Calculated properties

NiS2, thin (100)-oriented layer, ~9 Å thick, outermost S replaced by O / HISS / computed band gap 0.00 eV